Calculated properties

Formula  Case  Method  Remark  O 1s BE shift vs. mean O BE of the defect-free film [eV]
low-density amorphous InGaZnO4 (5.24 g/cm³)  O atom (neighbours Ga at 1.91 Å (which has 3 O), Zn at 1.93 Å (4 O), Zn at 2.02 Å (3 O), Zn at 2.09 Å (4 O); 2.68 Å from the defect) at an O vacancy holding one H (charge -1; as H on metal; the missing O was bonded to 1 In, 1 Ga and 1 Zn; nearest metals In at 1.5 Å, Ga at 1.7 Å, Zn at 1.9 Å, Zn at 3.4 Å and Zn at 3.4 Å)  HSE06 ΔSCF on r²SCAN geometries  not checked against measurements; a learned potential made the glass; metals trap two of the electrons, and in HSE06 such forms are almost never as stable as charge +1; without the cell's charged background, about 0.2 eV higher per unit of positive charge  0.01